Simulation summary

Compound; Symmetry; Functional; Result
Zr₂InN; P6₃/mmc; r2SCAN; "mean linear CTE at room temperature 8.2 ppm/K; mean αL (300–1000 K) 9.0 ppm/K; coefficient of thermal expansion at room temperature in the full quasiharmonic approximation 8.5 ppm/K; thermal expansivity due to electrons 0.1 ppm/K; thermodynamic Gruneisen parameter (300 K) 1.63; thermal pressure coefficient at room temperature 3.4 MPa/K"
columbite-type MgNb₂O₆; -; r2SCAN; "mean linear CTE at room temperature 6.3 ppm/K; mean αL (300–1000 K) 7.7 ppm/K; coefficient of thermal expansion at room temperature in the full quasiharmonic approximation 6.5 ppm/K; thermodynamic Gruneisen parameter (300 K) 1.02; thermal pressure coefficient at room temperature 2.7 MPa/K; volumetric expansion from zero-point vibrations relative to the static lattice 0.72 % of volume"
TiTaC₂; P4/mmm; r2SCAN; "mean linear CTE at room temperature 5.7 ppm/K; mean αL (300–1000 K) 6.9 ppm/K; coefficient of thermal expansion at room temperature in the full quasiharmonic approximation 5.9 ppm/K; thermodynamic Gruneisen parameter (300 K) 1.82; thermal pressure coefficient at room temperature 5.1 MPa/K; volumetric expansion from zero-point vibrations relative to the static lattice 0.60 % of volume"
BaSrTa₂O₇; Immm; r2SCAN; "mean linear CTE at room temperature 9.1 ppm/K; mean αL (300–1000 K) 10.1 ppm/K; coefficient of thermal expansion at room temperature in the full quasiharmonic approximation 9.7 ppm/K; thermodynamic Gruneisen parameter (300 K) 1.42; thermal pressure coefficient at room temperature 3.2 MPa/K; volumetric expansion from zero-point vibrations relative to the static lattice 0.59 % of volume"
hexagonal Co₃N; -; r2SCAN; "mean linear CTE at room temperature 9.6 ppm/K; mean αL (300–1000 K) 10.5 ppm/K; coefficient of thermal expansion at room temperature in the full quasiharmonic approximation 10.1 ppm/K; thermal expansivity due to electrons -0.2 ppm/K; thermodynamic Gruneisen parameter (300 K) 1.51; thermal pressure coefficient at room temperature 5.5 MPa/K"
Al₄SbAs₃; P4̄3m; r2SCAN+rVV10; "mean linear CTE at room temperature 4.5 ppm/K; mean αL (300–1000 K) 5.3 ppm/K; coefficient of thermal expansion at room temperature in the full quasiharmonic approximation 4.6 ppm/K; thermodynamic Gruneisen parameter (300 K) 0.63; thermal pressure coefficient at room temperature 0.95 MPa/K; volumetric expansion from zero-point vibrations relative to the static lattice 0.42 % of volume"
perovskite ZnGeO₃; Pnma; r2SCAN; "mean linear CTE at room temperature 8.2 ppm/K; mean αL (300–1000 K) 9.8 ppm/K; coefficient of thermal expansion at room temperature in the full quasiharmonic approximation 8.5 ppm/K; thermodynamic Gruneisen parameter (300 K) 1.64; thermal pressure coefficient at room temperature 5.5 MPa/K; volumetric expansion from zero-point vibrations relative to the static lattice 0.83 % of volume"
Hf5Al2C3; R-3m; r2SCAN; "mean linear CTE at room temperature 6.7 ppm/K; mean αL (300–1000 K) 7.5 ppm/K; coefficient of thermal expansion at room temperature in the full quasiharmonic approximation 6.9 ppm/K; thermodynamic Gruneisen parameter (300 K) 1.42; thermal pressure coefficient at room temperature 3.1 MPa/K; volumetric expansion from zero-point vibrations relative to the static lattice 0.44 % of volume"